Computed values

Compound; Symmetry; Functional; ΔE_f [eV atom⁻¹]
UCuPN; P4/nmm; DFT-r2SCAN; -1.1
Li₂Ca₃Al; P3̄m1; DFT-r2SCAN; -0.1
Ti₂NiPd₆; Fmmm; DFT-r2SCAN; -0.5
FrK(ClO4)2; R-3m; DFT-r2SCAN; -0.7
MgFeO3; Pnma; r2SCAN+U; -2.0
Cs₃La₂BiTe₆; C2/m; r2SCAN+rVV10; -1.4
MgTiRhIr; F4̄3m; DFT-r2SCAN; -0.8
PtC10N2H10Cl4; C2/m; r2SCAN+rVV10; -0.2
Rb₃TlW₂S₈; P3̄m1; r2SCAN+rVV10; -0.9
CsInSiO₄; Imm2; DFT-r2SCAN; -2.4
NpCoGe; P1̄; DFT-r2SCAN; -0.5
sodium fluoroberyllate (Na₂BeF₄); P2₁/c; DFT-r2SCAN; -3.2
Ba₃EuNb₂O₉; P3̄m1; DFT-r2SCAN; -3.2
CaPtAgGa₂; P4/nmm; DFT-r2SCAN; -0.7
RbBiZnSe₃; P2₁/m; r2SCAN+rVV10; -0.9
La₂Cu₆Si₃; P6̄2m; DFT-r2SCAN; -0.4
Cs₂RbHg₃F₁₂; C2; DFT-r2SCAN; -1.9
Pd₆CuZn; P4/mmm; DFT-r2SCAN; -0.2
Sc₂CoCu; P4/mmm; DFT-r2SCAN; -0.3
MgCo3O(PO4)3; P-1; r2SCAN+U; -2.0
ScHf₃Fe₄; R3̄m; DFT-r2SCAN; -0.1
lithium tetrafluoroaluminate (LiAlF₄); P2₁/c; DFT-r2SCAN; -3.6
RbYBe₂Br₈; R3̄; r2SCAN+rVV10; -1.6
Y₂V₂Co₁₅; R3̄m; DFT-r2SCAN; -0.1
AgH₂Cl₄; P1̄; r2SCAN+rVV10; -0.6
Ti2RhIr; P4/mmm; DFT-r2SCAN; -0.9
LiGd(CO₃)₂; C2/c; DFT-r2SCAN; -2.3
ScNiPtIn; F-43m; DFT-r2SCAN; -0.7
AuAlS₂; Ibam; r2SCAN+rVV10; -0.8
CuAu5Zn6; Immm; DFT-r2SCAN; -0.2
Th₂AlSi₂; Immm; DFT-r2SCAN; -0.7
barium pyroborate (Ba₂B₂O₅); Immm; DFT-r2SCAN; -2.9